Calculated properties

[transition-state theory on HSE06-D3(BJ)//r2SCAN+rVV10 with a ωB97M-V cluster correction] hydroxylated α-cristobalite SiO2(101) (single silanols, 4.9 OH/nm²), reaction O-H* + Ge(OEt)4 → O-Ge(OEt)3* + EtOH (first ligand exchange), 1.63 nm² supercell (remark: r2SCAN+rVV10 missed its lab check on barriers): log10(kf/s⁻¹) at 100 °C starting from the adsorbed pre-reaction complex = 0.0, log10(kf/s⁻¹) at 200 °C starting from the adsorbed pre-reaction complex = 2.5, log10(kf/s⁻¹) at 300 °C starting from the adsorbed pre-reaction complex = 4.2, log10(kf/s⁻¹) at 400 °C starting from the adsorbed pre-reaction complex = 5.4